{"formula": "1L-WSSe (Se side down) contacted by RuAl(110)", "xc": "r²SCAN+rVV10", "unrelaxed work of separation [J/m²]": 1.07, "spacing [Å]": 2.58, "work function of the contact [eV]": 4.84, "change of vacuum level on adding the sheet [eV]": 0.116}